DFT results

Compound & Space group & Method & States at the Fermi level [per eV per atom] \\
\hline
La2Ni3AgSn4 & P-4m2, tetragonal & r2SCAN meta-GGA & 0.50 \\
Sc2Pd5Au & Pbam, orthorhombic & r2SCAN meta-GGA & 0.22 \\
ZrNi3Ga2 & P6_3/mmc, hexagonal & r2SCAN meta-GGA & 0.52 \\
PtAl4Ge & P4/mmm, tetragonal & r2SCAN meta-GGA & 0.20 \\
Ca2RhCuSn4 & Amm2, orthorhombic & r2SCAN meta-GGA & 0.34 \\
CaMg3Pd & Pnma & r2SCAN meta-GGA & 0.48 \\
Y3Mg7Pt4 & C2/m, monoclinic & r2SCAN meta-GGA & 0.54 \\
Mg2PdZn2 & C2/c, monoclinic & r2SCAN meta-GGA & 0.31 \\
HfMn3B2 & P6/mmm, hexagonal & r2SCAN meta-GGA & 0.44 \\
YSc4Sb5 & Immm & r2SCAN+rVV10 & 0.14 \\
CoRh2Pt3 & P2_1/m, monoclinic & r2SCAN meta-GGA & 0.93 \\
Ba3ZnGe3 & C2/m, monoclinic & r2SCAN meta-GGA & 0.13 \\
Bi3TeS2 & P-3m1, trigonal & r2SCAN+rVV10 & 0.041 \\
ErBe13 & Fm-3c, cubic & r2SCAN meta-GGA & 0.17 \\
Ag3HfCl8 & C222, orthorhombic & r2SCAN+rVV10 & 0.37 \\
Hf2Rh3Ga & P-3m1, trigonal & r2SCAN meta-GGA & 0.81 \\